Relaxed structures from a DFT study of these cases:
- C on O's site with added H near the interface of amorphous Al2O3 on amorphous In3GaZn2O8
- C on O's site near the interface of amorphous Al2O3 on amorphous In3GaZn2O8

They can include metastable forms and reference structures, such as a clean host or a free molecule. Learned potentials proposed many of the starting structures, and made any amorphous part.

A periodic cell (Al52CGa10In30O157Zn20, charge +3, net moment 1 μB), relaxed in r2SCAN:
270
Lattice="11 0 0 0 11 0 0 0 26.1985" pbc="T T T"
O 0.369 10.041 0.232
O 7.584 9.454 0.28
In 8.253 3.466 0.528
In 2.596 3.759 0.663
O 5.58 7.137 0.652
Zn 3.637 0.343 0.825
Zn 6.982 0.211 0.871
O 9.268 5.131 1.07
Ga 5.771 5.25 1.077
In 3.516 7.456 1.123
In 9.445 9.118 1.123
O 6.02 3.164 1.204
O 1.372 7.705 1.181
O 3.893 5.222 1.429
In 0.133 6.007 1.456
Zn 0.105 2.454 1.642
O 9.258 2.215 1.818
O 3.309 9.664 1.756
O 3.321 2.062 1.909
Zn 1.378 9.713 1.967
O 1.087 4.003 2.308
O 9.49 7.464 2.392
O 5.871 0.096 2.47
O 0.882 0.803 2.584
O 8.879 10.535 2.628
In 5.336 2.104 2.839
O 6.562 5.604 2.789
Zn 8.49 5.734 2.755
O 4.035 7.271 3.194
Ga 2.345 1.586 3.449
Zn 4.157 5.211 3.408
Ga 10.359 0.142 3.545
Zn 8.987 2.713 3.648
O 0.215 9.439 3.571
In 4.374 9.526 3.557
O 0.604 6.514 3.663
O 7.223 2.007 3.894
O 9.53 4.515 4.112
Ga 10.204 7.731 4.104
O 3.614 0.474 4.236
O 4.721 3.546 4.242
In 7.329 10.744 4.186
Zn 2.378 7.166 4.28
O 6.2 8.976 4.298
In 0.697 4.462 4.381
In 6.383 6.917 4.556
O 10.137 1.486 4.767
O 2.656 5.338 4.828
O 1.806 2.619 4.878
O 8.524 7.135 4.961
O 3.018 8.795 5.178
Zn 1.228 9.47 5.234
In 6.453 2.878 5.61
O 6.821 4.985 5.739
O 8.809 10.255 5.716
O 6.315 0.594 5.918
O 10.859 8.109 5.86
Zn 4.304 0.652 6.003
In 3.333 3.897 6.043
In 8.912 5.031 6.075
O 5.162 6.974 6.292
Zn 1.295 1.576 6.507
O 0.107 4.763 6.585
In 9.401 1.004 6.725
O 4.689 2.476 6.713
O 1.042 10.677 6.659
O 8.29 2.927 6.786
In 8.81 8.449 6.808
Zn 0.331 6.637 7.063
In 3.941 8.381 7.095
Zn 5.782 5.494 7.331
O 2.182 2.987 7.556
O 9.24 6.484 7.57
O 4.263 10.483 7.582
O 1.826 7.787 7.766
O 7.009 8.905 7.901
In 6.446 10.922 7.885
O 10.934 1.71 7.987
Ga 0.811 9.418 7.981
O 4.104 4.823 8.157
In 0.382 3.704 8.534
O 10.112 8.991 8.531
O 8.319 0.711 8.573
In 3.955 2.682 8.704
In 7.627 2.797 8.83
O 6.732 4.779 8.954
O 5.739 1.556 9.14
Zn 8.411 5.808 9.159
O 4.238 8.357 9.263
O 9.425 4.107 9.415
Zn 0.88 0.868 9.623
O 1.547 9.996 9.559
Zn 2.276 7.465 9.651
In 3.599 10.404 9.668
In 6.58 8.406 9.843
O 2.824 1.383 9.936
In 4.798 5.276 10.096
Ga 10.134 8.167 10.228
O 1.583 3.941 10.27
O 0.499 6.954 10.427
O 8.461 7.327 10.371
In 8.807 0.309 10.696
O 10.511 1.571 10.771
O 4.426 3.345 10.818
O 5.888 6.769 10.944
O 6.967 10.233 10.868
O 7.687 2.229 10.969
Zn 5.764 1.9 11.14
O 3.125 6.39 11.078
Ga 2.655 2.834 11.406
In 9.011 3.751 11.434
O 10.037 9.599 11.373
O 4.077 9.866 11.668
In 1.277 5.444 11.758
In 4.302 7.785 12.075
Zn 7.648 6.901 12.184
O 1.861 1.392 12.4
O 10.772 3.758 12.436
Ga 0.02 1.734 12.577
O 7.807 4.988 12.555
Zn 6.04 10.264 12.604
O 5.098 1.131 12.887
O 2.566 4.05 12.883
O 6.105 8.255 12.947
O 9.493 0.563 12.999
Ga 9.66 9.648 13.188
In 3.082 10.969 13.216
O 8.744 8.056 13.443
O 0.541 5.883 13.698
O 3.339 7.914 14.004
O 5.725 3.86 14.164
Zn 3.868 4.23 14.194
Al 10.948 4.225 14.211
Al 7.557 4.32 14.185
O 1.205 8.731 14.223
Ga 5.985 2.018 14.262
C 2.548 9.027 14.293
O 0.017 2.332 14.39
O 7.779 2.477 14.399
O 6.556 10.434 14.618
In 7.108 8.378 14.716
O 9.332 4.583 14.832
Al 0.734 7.111 14.899
O 9.764 10.042 15.026
In 9.213 1.106 15.138
O 7.271 5.786 15.338
O 4.081 5.684 15.748
O 2.923 9.24 15.68
O 1.861 0.883 15.761
Al 1.009 2.381 15.914
O 0.855 4.202 15.873
Al 8.992 5.901 15.943
O 10.211 7.224 15.86
Al 3.645 7.486 15.924
O 5.364 1.484 15.972
O 3.164 3.328 16.123
O 1.954 6.724 16.075
O 5.563 7.617 16.056
Al 6.273 10.98 16.266
Al 2.409 4.98 16.445
Al 5.771 5.775 16.361
Al 9.801 8.92 16.358
Al 1.817 10.367 16.472
O 8.095 8.462 16.679
O 7.909 0.381 16.814
O 10.403 2.041 16.812
Al 4.596 2.756 16.974
O 0.324 9.634 17.106
O 5.742 4.128 17.209
O 5.521 9.789 17.359
O 8.89 4.989 17.469
Al 6.556 8.212 17.546
Al 9.547 3.34 17.568
O 3.71 7.782 17.835
O 7.921 2.78 18.027
O 6.649 6.327 17.989
O 2.714 10.497 18.069
Al 7.213 4.436 18.172
O 2.365 5.187 18.247
Al 7.899 1.083 18.421
Al 4.11 9.42 18.356
O 4.221 1.978 18.522
O 1.466 2.493 18.723
Al 0.738 9.575 18.837
Al 2.621 6.846 18.88
Al 2.616 1.153 19
O 6.457 0.483 19.218
O 10.276 3.451 19.2
O 1.321 7.975 19.202
Al 1.183 4.268 19.27
O 6.793 8.48 19.292
O 9.366 0.816 19.413
O 10.128 9.066 19.431
Al 10.933 1.769 19.542
O 0.099 5.685 19.522
O 0.897 0.173 19.613
Al 7.219 6.752 19.736
O 7.534 4.721 19.909
Al 9.454 4.996 20.025
O 8.948 6.757 20.01
Al 10.663 7.384 19.987
Al 5.138 1.502 20.058
O 4.48 9.349 20.134
Al 6.355 9.929 20.366
Al 9.443 10.332 20.402
O 3.422 6.666 20.454
O 3.389 0.89 20.566
O 1.929 4.208 20.932
O 5.922 6.34 20.886
O 5.973 2.785 21.02
O 7.938 10.169 21.157
O 0.49 1.894 21.269
Al 4.794 7.706 21.259
O 5.573 0.316 21.448
Al 6.143 4.593 21.385
Al 0.961 0.186 21.625
O 2.064 9.797 21.594
Al 3.805 10.421 21.591
O 9.851 4.598 21.684
Al 2.977 5.464 21.667
O 0.116 7.405 21.693
O 10.403 10.423 21.841
O 6.12 8.744 21.952
Al 1.402 3.045 22.178
O 4.394 4.546 22.224
Al 6.54 1.612 22.398
Al 1.676 8.137 22.441
Al 0.106 5.725 22.6
O 3.616 8.208 22.56
Al 7.48 9.516 22.738
O 8.199 2.246 22.753
O 1.889 6.266 22.792
O 7.193 4.83 22.869
Al 8.819 4.061 23.038
O 2.815 2.418 23.064
O 0.645 4.025 23.373
O 3.979 10.863 23.375
O 1.07 0.486 23.469
O 8.92 8.83 23.52
Al 10.363 9.92 23.516
O 6.989 0.036 23.608
Al 4.186 3.406 23.572
O 5.614 2.373 23.739
O 9.807 5.832 23.829
O 0.729 8.807 23.894
Al 2.702 0.882 23.963
O 4.98 6.368 24.094
Al 4.143 7.854 24.217
Al 6.535 5.715 24.286
Al 8.617 1.537 24.351
Al 5.409 10.755 24.433
Al 9.221 7.317 24.495
O 9.853 0.286 24.614
O 9.349 3.324 24.658
O 5.404 9.033 24.82
O 7.531 7.06 24.901
Al 0.07 3.833 25.017
O 4.032 3.372 25.343
O 2.813 8.021 25.342
Al 0.555 0.583 25.4
O 2.362 0.597 25.619
Al 5.711 2.567 25.644
O 6.595 4.551 25.613
O 7.493 1.746 25.722
Al 1.024 8.38 25.66
O 10.266 7.75 25.831
O 5.202 0.742 25.883
O 0.464 2.309 25.887
Al 6.558 8.185 25.881
O 1.027 4.947 25.987

A periodic cell (Al52CGa10In30O157Zn20, charge +3, net moment 1 μB), relaxed in r2SCAN:
270
Lattice="11 0 0 0 11 0 0 0 26.1985" pbc="T T T"
O 0.326 10.059 0.234
O 7.562 9.469 0.275
In 8.24 3.462 0.488
In 2.571 3.775 0.652
O 5.578 7.157 0.654
Zn 6.91 0.211 0.828
Zn 3.581 0.352 0.78
O 9.247 5.117 1.082
Ga 5.762 5.268 1.065
In 3.502 7.466 1.114
In 9.418 9.123 1.118
O 5.994 3.171 1.188
O 1.352 7.721 1.181
O 3.882 5.231 1.421
In 0.102 6.029 1.422
Zn 0.078 2.471 1.629
O 3.292 9.684 1.746
O 9.231 2.205 1.796
O 3.309 2.06 1.896
Zn 1.361 9.708 1.953
O 1.078 4.002 2.297
O 9.473 7.463 2.391
O 5.863 0.09 2.472
O 0.868 0.814 2.571
O 8.882 10.512 2.657
In 5.332 2.102 2.822
O 6.542 5.606 2.798
Zn 8.477 5.718 2.76
O 4.022 7.282 3.18
Ga 2.338 1.577 3.435
Zn 4.172 5.219 3.395
Ga 10.368 0.138 3.541
In 4.372 9.527 3.539
Zn 8.98 2.693 3.629
O 0.226 9.438 3.575
O 0.599 6.51 3.657
O 7.214 1.996 3.891
O 9.528 4.492 4.11
Ga 10.204 7.731 4.093
O 3.597 0.464 4.241
O 4.725 3.54 4.236
In 7.332 10.732 4.182
Zn 2.373 7.164 4.264
O 6.189 8.972 4.311
In 0.701 4.46 4.361
In 6.398 6.914 4.564
O 10.117 1.467 4.771
O 2.665 5.336 4.824
O 1.805 2.608 4.873
O 8.531 7.12 4.965
O 3.028 8.78 5.182
Zn 1.248 9.47 5.229
In 6.47 2.85 5.62
O 6.838 4.953 5.761
O 8.776 10.234 5.764
O 6.317 0.577 5.917
O 10.862 8.107 5.85
Zn 4.316 0.637 5.996
In 3.349 3.858 5.994
In 8.926 4.986 6.077
O 5.194 6.943 6.304
Zn 1.315 1.582 6.522
O 0.127 4.74 6.571
O 1.003 10.68 6.649
In 9.436 0.97 6.745
O 4.701 2.464 6.723
O 8.296 2.882 6.817
In 8.838 8.412 6.813
Zn 0.351 6.617 7.014
In 3.959 8.335 7.092
Zn 5.804 5.456 7.353
O 4.294 10.428 7.547
O 2.221 3.013 7.556
O 9.27 6.442 7.559
O 1.837 7.759 7.733
In 6.485 10.875 7.864
O 10.956 1.733 7.996
O 7.048 8.857 7.952
Ga 0.831 9.4 7.972
O 4.191 4.83 8.265
In 0.44 3.721 8.542
O 10.155 8.921 8.549
O 8.361 0.635 8.61
In 3.996 2.709 8.724
In 7.666 2.724 8.865
O 6.825 4.748 8.997
O 5.754 1.484 9.138
Zn 8.539 5.724 9.171
O 4.181 8.307 9.297
O 9.491 4.027 9.447
Zn 2.404 7.237 9.54
O 1.518 10.059 9.527
Zn 0.873 0.914 9.633
In 3.57 10.419 9.571
O 2.821 1.415 9.927
In 6.883 8.384 9.924
In 5.038 5.21 10.202
O 1.547 3.91 10.348
Ga 10.309 8.141 10.254
O 8.67 7.226 10.393
O 0.667 6.928 10.469
In 8.88 0.246 10.767
O 4.501 3.284 10.846
O 10.54 1.549 10.863
O 7.712 2.135 10.983
O 3.308 6.223 10.984
O 7.087 10.141 11.038
O 6.101 6.823 11.085
Zn 5.783 1.795 11.153
Ga 2.702 2.813 11.428
O 10.104 9.534 11.428
In 9.17 3.535 11.455
O 4.129 9.954 11.517
In 1.421 5.445 11.838
In 4.329 7.856 11.781
Zn 7.918 6.689 12.172
O 1.948 1.37 12.471
O 10.808 3.551 12.626
O 7.952 4.827 12.553
Ga 0.12 1.644 12.724
Zn 6.038 10.246 12.696
O 5.098 1.067 12.906
O 2.649 4.045 12.881
O 2.476 7.85 13.042
O 9.628 0.496 13.088
In 3.089 10.797 13.095
O 5.47 8.457 13.343
C 1.843 8.885 13.344
Ga 9.741 9.567 13.265
O 8.566 8.078 13.365
O 0.483 5.746 13.721
O 0.672 8.681 13.92
O 5.777 3.798 14.132
Zn 3.93 4.225 14.219
Al 7.592 4.237 14.201
Ga 6.02 1.947 14.26
O 7.818 2.399 14.398
Al 10.964 4.092 14.352
O 0.206 2.173 14.62
In 7.02 8.388 14.701
O 6.682 10.505 14.66
Al 0.629 7.042 14.844
O 9.327 4.483 14.956
O 9.65 9.97 15.099
In 9.206 1.036 15.223
O 7.251 5.777 15.296
O 3.111 9.33 15.549
O 4.069 5.819 15.673
O 10.167 7.174 15.845
O 1.959 6.839 15.929
O 5.36 1.486 15.967
O 3.214 3.44 16.043
O 0.838 4.222 16.014
Al 8.934 5.88 15.974
Al 3.644 7.653 16.003
O 5.575 7.658 16.105
Al 0.971 2.401 16.267
Al 5.746 5.829 16.338
Al 6.27 10.987 16.304
Al 2.425 5.069 16.401
Al 9.808 8.869 16.431
Al 2.007 10.268 16.498
O 1.957 1.001 16.658
O 8.099 8.398 16.698
O 7.886 0.385 16.889
O 10.28 2.048 16.936
Al 4.592 2.794 16.917
O 0.43 9.535 17.006
O 5.693 4.191 17.175
O 5.529 9.794 17.399
O 8.797 5.028 17.521
Al 9.411 3.372 17.613
Al 6.58 8.223 17.577
O 3.728 7.75 17.869
O 6.597 6.351 18.026
O 7.784 2.817 18.06
Al 7.117 4.49 18.21
O 2.355 5.256 18.209
O 2.68 10.256 18.21
O 4.169 2.011 18.433
Al 4.16 9.367 18.423
Al 7.826 1.123 18.469
O 1.379 2.606 18.643
Al 2.518 1.146 18.708
Al 0.818 9.579 18.769
Al 2.627 6.861 18.925
O 6.379 0.503 19.233
O 10.149 3.474 19.231
Al 1.167 4.328 19.235
O 1.305 7.956 19.213
O 6.783 8.508 19.325
O 10.134 9.085 19.311
O 9.294 0.848 19.43
O 0.832 0.229 19.489
Al 10.86 1.813 19.482
O 0.05 5.698 19.483
Al 7.19 6.779 19.776
O 7.473 4.763 19.945
Al 5.028 1.535 20
Al 9.412 5.021 20.026
O 8.923 6.79 20.021
Al 10.647 7.408 19.953
O 4.492 9.332 20.191
Al 9.421 10.319 20.325
O 3.308 0.89 20.401
Al 6.329 9.961 20.398
O 3.414 6.683 20.49
O 1.904 4.245 20.905
O 5.897 6.381 20.936
O 5.885 2.821 20.983
O 7.928 10.198 21.143
O 0.463 1.913 21.207
Al 4.782 7.741 21.323
O 5.498 0.363 21.442
Al 6.096 4.622 21.392
Al 0.943 0.204 21.491
O 2.043 9.81 21.526
Al 3.752 10.493 21.517
O 9.809 4.635 21.69
Al 2.943 5.484 21.688
O 0.098 7.419 21.665
O 10.407 10.402 21.745
O 6.119 8.782 22.006
Al 1.365 3.059 22.127
Al 6.476 1.659 22.343
O 4.35 4.563 22.252
Al 1.655 8.147 22.419
Al 0.073 5.747 22.593
O 3.568 8.21 22.585
O 8.142 2.263 22.711
Al 7.508 9.548 22.737
O 1.847 6.278 22.802
O 7.157 4.835 22.873
O 2.762 2.395 23.025
Al 8.773 4.045 23.013
O 0.621 4.023 23.346
O 3.925 10.867 23.333
O 0.993 0.444 23.405
O 8.958 8.883 23.507
Al 10.42 9.993 23.452
O 6.985 0.07 23.603
Al 4.127 3.386 23.558
O 5.568 2.371 23.721
Al 2.617 0.848 23.909
O 9.816 5.864 23.851
O 0.724 8.814 23.881
O 4.973 6.413 24.108
Al 4.115 7.885 24.228
Al 8.525 1.5 24.301
Al 6.524 5.745 24.28
Al 5.368 10.782 24.382
Al 9.225 7.365 24.474
O 9.816 0.311 24.585
O 9.306 3.328 24.629
O 5.364 9.073 24.833
O 7.525 7.104 24.87
Al 0.03 3.853 24.984
O 3.994 3.377 25.33
Al 0.488 0.606 25.406
O 2.791 8.038 25.358
O 2.299 0.596 25.575
Al 5.671 2.574 25.63
O 6.581 4.582 25.612
Al 1 8.397 25.65
O 7.444 1.756 25.7
O 10.252 7.755 25.842
O 5.157 0.75 25.858
O 0.424 2.332 25.875
Al 6.534 8.207 25.858
O 0.998 4.954 25.973

A periodic cell (Al52CGa10In30O157Zn20, charge +2), relaxed in r2SCAN:
270
Lattice="11 0 0 0 11 0 0 0 26.1985" pbc="T T T"
O 0.373 10.113 0.226
O 7.573 9.443 0.284
In 8.315 3.453 0.382
In 2.574 3.791 0.608
O 5.627 7.129 0.646
Zn 3.571 0.405 0.795
Zn 6.898 0.172 0.863
O 9.31 5.127 1.035
Ga 5.782 5.232 1.052
In 3.559 7.491 1.104
In 9.441 9.176 1.141
O 6.003 3.16 1.185
O 1.411 7.764 1.199
O 3.897 5.245 1.404
In 0.144 6.077 1.432
Zn 0.083 2.546 1.59
O 3.311 9.727 1.748
O 9.235 2.264 1.802
O 3.311 2.115 1.904
Zn 1.376 9.765 1.949
O 1.088 4.056 2.312
O 9.463 7.498 2.412
O 5.866 0.133 2.505
O 0.874 0.886 2.576
O 8.873 10.578 2.649
Zn 8.494 5.736 2.683
In 5.327 2.149 2.841
O 6.573 5.622 2.776
O 4.065 7.324 3.183
Ga 2.333 1.663 3.448
Zn 4.144 5.248 3.369
Ga 10.364 0.217 3.527
In 4.389 9.606 3.533
Zn 8.964 2.783 3.616
O 0.217 9.506 3.564
O 0.608 6.588 3.672
O 7.213 2.053 3.91
O 9.529 4.576 4.108
Ga 10.191 7.788 4.107
O 3.617 0.551 4.237
O 4.722 3.608 4.232
In 7.341 10.803 4.217
Zn 2.396 7.239 4.257
O 6.201 9.039 4.307
In 0.697 4.529 4.363
In 6.386 6.973 4.506
O 10.11 1.553 4.754
O 2.661 5.407 4.801
O 1.803 2.687 4.892
O 8.514 7.21 4.999
O 3.034 8.873 5.166
Zn 1.234 9.532 5.225
In 6.464 2.929 5.626
O 6.827 5.038 5.7
O 8.821 10.314 5.738
O 10.852 8.19 5.856
O 6.343 0.648 5.966
Zn 4.331 0.689 6
In 3.347 3.984 6.027
In 8.911 5.126 6.062
O 5.186 7.065 6.266
Zn 1.323 1.664 6.547
O 0.116 4.859 6.573
O 1.028 10.77 6.633
In 9.43 1.071 6.724
O 4.667 2.525 6.671
O 8.322 3.013 6.785
In 8.801 8.512 6.833
Zn 0.344 6.733 7.052
In 3.996 8.496 7.084
Zn 5.824 5.588 7.289
O 2.181 3.116 7.563
O 9.261 6.543 7.596
O 4.275 10.586 7.621
O 1.844 7.907 7.728
O 7.014 8.963 7.936
O 10.948 1.788 8.031
Ga 0.821 9.53 7.974
In 6.466 10.991 7.958
O 4.139 4.887 8.072
In 0.381 3.806 8.508
O 10.128 9.084 8.534
O 8.36 0.785 8.562
In 3.981 2.736 8.663
In 7.696 2.894 8.837
O 6.777 4.865 8.888
O 5.808 1.721 9.096
Zn 8.458 5.854 9.215
O 4.292 8.465 9.245
O 9.479 4.166 9.477
Zn 2.307 7.643 9.611
O 1.546 10.065 9.571
Zn 0.875 0.962 9.717
In 3.599 10.478 9.769
O 2.82 1.466 9.857
In 6.579 8.439 9.889
In 4.823 5.359 10.007
Ga 10.163 8.268 10.232
O 1.339 4.006 10.391
O 0.555 7.099 10.434
O 8.503 7.41 10.366
In 8.773 0.348 10.695
O 4.367 3.451 10.737
O 6.901 10.351 10.722
O 10.495 1.557 10.931
O 7.753 2.305 10.937
O 3.19 6.502 10.91
O 5.945 6.751 10.94
Zn 5.814 2.097 11.093
Ga 2.589 2.937 11.394
O 9.982 9.651 11.428
In 9.31 3.566 11.486
In 1.446 5.66 11.756
O 4.032 9.902 11.768
In 4.362 7.823 12.124
Zn 7.79 6.871 12.16
O 1.903 1.424 12.274
O 8.086 4.969 12.495
Zn 6.06 10.373 12.563
O 6.281 8.393 12.736
O 5.324 1.255 12.768
Ga 0.122 1.454 12.816
O 2.605 4.201 12.803
O 10.684 3.268 12.99
O 9.389 0.53 13.111
Ga 9.596 9.633 13.253
In 3.283 0.248 13.399
O 8.784 8.02 13.548
O 0.392 5.951 13.568
Zn 4.089 4.932 13.759
O 3.782 6.887 13.82
O 5.768 4.013 13.939
Al 7.62 4.381 14.126
Ga 5.944 2.196 14.229
O 1.236 8.573 14.219
Al 10.895 4.407 14.275
O 7.752 2.561 14.445
O 6.587 10.371 14.597
O 0.55 1.219 14.727
In 6.991 8.287 14.653
O 9.312 4.663 14.905
Al 0.674 7.034 14.91
C 1.942 9.386 15.004
O 9.955 10.028 15.103
In 9.057 1.103 15.2
O 7.216 5.745 15.342
O 3.041 8.976 15.498
Al 3.66 7.249 15.624
O 0.872 4.115 15.7
O 5.332 1.498 15.88
O 4.073 5.446 15.869
O 10.202 7.145 15.938
Al 0.79 10.763 15.866
O 1.961 6.568 15.952
O 5.523 7.508 15.977
Al 1.16 2.366 16.148
Al 8.883 5.915 16.057
Al 6.179 10.94 16.206
O 2.938 3.109 16.31
Al 2.425 4.857 16.414
Al 5.733 5.67 16.411
Al 9.716 8.822 16.426
O 10.253 2.21 16.641
O 8.021 8.314 16.628
O 7.824 0.297 16.808
O 1.655 0.877 16.953
Al 4.492 2.651 16.982
O 0.136 9.618 17.13
O 5.652 4.015 17.249
O 5.461 9.725 17.298
O 8.756 4.92 17.523
Al 6.447 8.136 17.509
Al 9.379 3.274 17.653
O 3.825 7.619 17.818
O 7.752 2.672 18.019
O 6.569 6.246 17.995
Al 7.095 4.329 18.233
O 2.373 5.128 18.221
Al 4.064 9.279 18.327
Al 7.791 0.986 18.44
O 2.608 10.137 18.411
O 4.103 1.792 18.455
Al 2.384 0.959 18.707
Al 0.899 9.505 18.74
O 1.303 2.543 18.836
Al 2.687 6.776 18.839
O 1.285 7.785 19.076
O 6.35 0.392 19.225
O 6.793 8.425 19.244
O 9.945 3.304 19.321
Al 1.291 4.249 19.325
O 9.279 0.726 19.369
O 10.205 8.962 19.424
O 0.755 0.152 19.608
Al 10.817 1.759 19.624
O 0.058 5.501 19.552
Al 7.202 6.707 19.716
Al 10.69 7.28 19.922
Al 4.947 1.394 20.011
O 7.444 4.648 19.954
O 8.937 6.662 19.962
Al 9.402 4.896 20.079
O 4.519 9.247 20.155
Al 9.476 10.23 20.333
Al 6.338 9.858 20.357
O 3.242 0.804 20.52
O 3.416 6.618 20.463
O 5.907 6.312 20.887
O 5.827 2.733 20.956
O 1.987 4.178 20.977
O 7.947 10.103 21.111
Al 4.796 7.684 21.249
O 0.418 1.864 21.337
Al 6.081 4.558 21.357
Al 0.957 0.137 21.496
O 5.502 0.254 21.459
Al 3.731 10.35 21.531
O 0.137 7.299 21.647
O 2.01 9.704 21.565
Al 2.993 5.454 21.709
O 9.746 4.617 21.793
O 10.389 10.394 21.804
O 6.163 8.674 21.975
Al 1.409 2.995 22.174
Al 6.414 1.599 22.281
O 4.391 4.517 22.273
Al 1.663 8.074 22.424
Al 0.137 5.692 22.618
O 3.624 8.185 22.551
O 8.105 2.099 22.697
Al 7.552 9.434 22.698
O 1.924 6.257 22.832
O 7.14 4.727 22.852
Al 8.685 3.814 22.953
O 2.796 2.329 23.06
O 0.692 4.016 23.345
O 3.925 10.78 23.372
O 1.006 0.36 23.477
O 9.001 8.818 23.52
Al 10.463 9.957 23.488
Al 4.156 3.328 23.563
O 7.032 10.946 23.643
O 5.577 2.273 23.719
Al 2.636 0.792 23.935
O 0.732 8.734 23.896
O 10.143 5.893 24.063
O 5.023 6.38 24.117
Al 4.154 7.849 24.2
Al 8.359 1.204 24.261
Al 6.567 5.69 24.257
Al 5.379 10.72 24.397
Al 9.327 7.338 24.529
O 9.801 0.261 24.61
O 9.267 3.429 24.59
O 5.418 9.012 24.818
Al 10.955 4.076 24.938
O 7.605 7.03 24.858
O 4.045 3.368 25.33
Al 0.472 0.697 25.392
O 2.843 8.059 25.352
O 2.295 0.732 25.615
Al 5.691 2.535 25.644
O 6.611 4.542 25.603
O 7.449 1.704 25.702
Al 1.044 8.418 25.667
O 0.352 2.442 25.836
Al 6.596 8.15 25.832
O 5.169 0.702 25.869
O 10.279 7.812 25.927
O 1.058 5.02 25.989
